{"compound": "ordered Ge₀.₁₂₅Si₀.₈₇₅", "space_group": "Cmm2", "method": "PET-OMAD-S (machine-learned potential)", "volume per atom [A^3/atom]": 21}
{"compound": "Ga₂AlP₂As", "space_group": "P3m1", "method": "DFT-LDA", "volume per atom [A^3/atom]": 21}